compound, system, theory, remark, barrier for the wall to step through the defect (easier direction) [eV], barrier for the wall to step through the defect (harder direction) [eV], highest overall climb for the wall to pass the defect (easier direction) [eV], highest overall climb for the wall to pass the defect (harder direction) [eV], barrier for the same area of wall without the defect [eV]
Ce impurity replacing Hf at the 180° DW on (010) in the polar o-phase (Pca2_1) of HfO2, "Pbca-like wall, tetragonal mode reversed, polar layers in registry, charge state 0, defect at (0, 0, 0) in the nonpolar parent cell, one defect per 53 Å² of wall, wall motion with O passing through the cation plane", HSE06 on r²SCAN+rVV10 geometries, not checked against measurements, 1.000, 1.040, 1.027, 1.040, 0.930